Calculated properties

Q: What does DFT-LDA give for ordered Ge0.5Si0.5O2 (space group #14) ((010) in-plane biaxial strain of -1.2%)?
A: The calculated band gap is 2.7 eV.